When WRu3In2 (Cmmm) is calculated with r²SCAN, the net magnetic moment μ is 0.00 μB/atom.
When Pt5In (Cmmm) is calculated with BEEF-vdW, the net magnetic moment μ is 0.00 μB/atom.
When triclinic Al4 Cu8 In4 S1 Te15 (P1, No. 1) is calculated with r²SCAN, the net magnetic moment μ is 0.00 μB/atom.
We ran r²SCAN on Ca11Zn(O2)6F12 (P1) and found that its net magnetic moment μ is 0.00 μB/atom.
We ran HSE06 on monoclinic Mn1 O3 Si1 (C2/c, No. 15) and found that its net magnetic moment μ is 0.00 μB/atom.
When cubic Eu1 Ga3 Ir1 (Pm-3m, No. 221) is calculated with r²SCAN, the net magnetic moment μ is 0.45 μB/atom.
When cubic Al1 Li2 Pt1 (F-43m, No. 216) is calculated with r²SCAN, the net magnetic moment μ is 0.00 μB/atom.
We ran r²SCAN on orthorhombic S3 Y2 (Fddd, No. 70) and found that its net magnetic moment μ is 0.00 μB/atom.
We ran optB86b-vdW on orthorhombic F48 N8 Nb1 O16 Sb7 (Immm, No. 71) and found that its net magnetic moment μ is 0.00 μB/atom.
We ran r²SCAN on quadruple perovskite CaCu$_3$V$_4$O$_{12}$ and found that its net magnetic moment μ is 0.05 μB/atom.
When cubic Dy1 Pd2 Sn1 (Fm-3m, No. 225) is calculated with r²SCAN (remark: 4f moments left out), the net magnetic moment μ is 0.00 μB/atom.
We ran r2SCAN+rVV10 on tetragonal Ge2 O7 Sr3 (I4/mmm, No. 139) and found that its net magnetic moment μ is 0.00 μB/atom.